Calculated properties

| compound | case | functional | remark | Hf 4f7/2 BE (vs. E_vac of the adsorbate-free surface, one-point calibration to experiment) [eV] |
|---|---|---|---|---|
| fluorinated monoclinic HfO₂(-111) surface (18.3 F/nm²) | surface Hf atom (bonded to 3 O, 4 F and H; 2.2 Å below the adsorbate-free surface's top heavy atom) beside intact adsorbed ZnEt2, coverage 0.76 × 10¹⁴ cm⁻² | HSE06 ΔSCF on r2SCAN+rVV10 geometries | its lab check passed, but had no case like this; the surface is metastable, as it has a lower form; its calibration, in a metal, may not carry over; a bond of the surface opens; less sure, as electrons probably drifted into a level that the hole pulls down; less sure for a transition metal in a compound | 24.64 |